With rev-vdW-DF2, we obtain for the transition state of oxygen in-diffusion at the Al–Rh-terminated RhAl(110) surface (the most weakly bound atom of an adsorbed layer of 10.6 O atoms/nm² (8 per cell), with the others left on the surface, between its most stable site on the surface and that up to 2.15 Å deep) (remark: the layer reconstructs the surface, and other reconstructions may be lower; the saddle leads back to the surface on both sides, so it isn't this hop's and may be wrong) a r(O–nearest Al) of 1.80 Å and a r(O–nearest Rh) of 2.08 Å.